Simulation summary

Calculations on triclinic CuInPbTe3Se in P1 with PET-OMAD-S (machine-learned potential) (remark: without LO-TO splitting) yield a highest phonon wavenumber at q = 0 (without LO–TO splitting) of 199 cm⁻¹. With AK13, we obtain for rhombohedral CaB2SiO6 in R-3 an effective mass of electrons of 2.02 m_0. With r2SCAN, we obtain for SrAl2S4 in I422 a static dielectric constant κ of 8.8. With r2SCAN, we obtain for monoclinic Y2NaAgS4 in Pm an effective mass of electrons of 0.78 m_0. With SevenNet-l3i5 (machine-learned potential), we obtain for rhombohedral Li2Cd2PAs in R3m a lowest zone-centre optic mode frequency (negative when imaginary) of 50.57 cm⁻¹. Calculations on orthorhombic MoZrTa2Si2 in Fmm2 with PBEsol yield a lowest zone-centre optic mode frequency (negative when imaginary) of 112.8 cm⁻¹, a total EPC strength λ of 0.327 and a mean free path of electrons at 300 K of 4.552 nm. Calculations on triclinic RbAlBr5Cl in P1 with HSE06 yield a calculated bandgap energy of 3.40 eV. Calculations on tetragonal Hf2Pd3Ag in P4mm (-0.5% uniaxial strain along [001]) with PET-OMat-S (machine-learned potential) yield an elastic strain energy of 0.215 meV per atom and a σ (uniaxial, tension positive) of -0.815 GPa. With HSE03, we obtain for trigonal BaLaZn2Ge2 in P-3m1 a cell volume per atom of 25.6 A^3/atom. Calculations on cubic V3Fe in Pm-3n with PBEsol yield a calculated bandgap energy of 0.00 eV. Calculations on hexagonal BaCuP in P-6m2 with HSE06 yield a calculated direct band gap of 1.281 eV. Calculations on monoclinic Pb4SeS2Te in C2/m with HSEsol (remark: doubtful) yield an effective mass of electrons of 0.14 m_0. Calculations on In3SbP2As2 in Amm2 with AM05 (remark: doubtful: it includes the strain energy of another functional's geometry) yield a formation energy of 0.00 eV atom⁻¹. Calculations on triclinic SAt in P-1 (on the lattice of SeAt) with LDA (remark: doubtful: it relaxed to a cell whose proportions differ from the given one's by over 8%) yield a lowest zone-centre optic mode frequency (negative when imaginary) of -26.42 cm⁻¹. With PBEsol+SOC, we obtain for tetragonal ScAl2Si in I-4m2 an average DOS within approximately ±0.2 eV of the Fermi level of 0.343 states/eV per atom and an average Fermi velocity of 6.308 10⁵ m/s. With MACE-MPA-0 (machine-learned potential), we obtain for MgRh3B in Pm-3m a longitudinal sound velocity vl (polycrystalline) of 5.794 km s⁻¹, a transverse elastic wave velocity in the polycrystal of 3.135 km s⁻¹ and a Debye temperature derived from elastic moduli of 435.0 K. With vdW-DF3-opt1, we obtain for tetragonal Cs3Au2I in P4/mmm an effective mass of electrons of 0.35 m_0. Calculations on hexagonal Y3Sc3CuSi2 in P-62m with PBEsol yield a cell volume per atom of 21.8 A^3/atom. Calculations on trigonal Hf2ZrCN2 in P3m1 with HSE06 yield a formation energy of -1.59 eV atom⁻¹. Calculations on trigonal Al3As3Si3SeS2 in P31m with r2SCAN+D3(BJ) yield a formation energy of -0.55 eV atom⁻¹. Calculations on orthorhombic ScAl3N4 in Amm2 (at 4 GPa) with MACE-MPA-0 (machine-learned potential) yield a cell volume per atom of 11.4 A^3/atom. With r2SCAN+D3(BJ), we obtain for tetragonal MgAg2TiS4 in I-42m a formation energy of -1.03 eV atom⁻¹. With vdW-DF2, we obtain for monoclinic Na2YInO4 in P2/m a formation energy of -2.51 eV atom⁻¹. With r2SCAN+rVV10, we obtain for tetragonal RbMnSe2 in I-4m2 a formation energy of -0.99 eV atom⁻¹. Calculations on monoclinic FrAgF5 in C2/m (+2% biaxial strain in the (010) plane, other dimensions held) with HSE06 yield an average DOS within approximately ±0.2 eV of the Fermi level of 0.061 states/eV per atom. Calculations on monoclinic La2PtSi3 in C2 with OFR2 yield a calculated bandgap energy of 0.00 eV. Calculations on In4N2PSb in Cm with SevenNet-l3i5 (machine-learned potential) yield a lowest zone-centre optic mode frequency (negative when imaginary) of 36.62 cm⁻¹. Calculations on InSbS4 in P2/m (-1% uniaxial strain along [010]) with rVV10 yield a lowest zone-centre optic mode frequency (negative when imaginary) of 64.24 cm⁻¹. With r2SCAN, we obtain for L12 TiAl3 in Pm-3m (+3% shear strain between [110] and [001]) (remark: without LO-TO splitting) a highest phonon wavenumber at q = 0 (without LO–TO splitting) of 368 cm⁻¹. Calculations on orthorhombic PtGe2 in Pnnm with HSE06 yield an average DOS within approximately ±0.2 eV of the Fermi level of 0.285 states/eV per atom. Calculations on monoclinic CdMg2S3 in Cc with rev-vdW-DF2 yield a calculated bandgap energy of 2.41 eV. Experimentally, unstrained Y2O3 (cubic, Ia-3) has a band gap of 5.6 eV. With revTPSS, we obtain for A-type Y2O3 (+2.25% uniaxial strain along [1-100]) a calculated bandgap energy of 4.22 eV.